Within r2SCAN, Rh2CoAl4 (P4/mmm, no. 123) is found to have a lattice constant a of 4.149 Å and a lattice constant c of 5.720 Å. Within PBEsol, Ag4ZnCdAl2Te8 (C2, no. 5) is found to have a volume of 30.1 Å³/atom. Within r²SCAN+D3(BJ), a freestanding sheet of LiYI4 (P2/m, no. 10) (1-layer) is found to have a calculated smallest direct gap of 2.691 eV. Within PBEsol, the (110) surface of Nb5Pd4Au (P4/mmm) (7.9 Å film) is found to have a surface energy of 2.37 J/m2.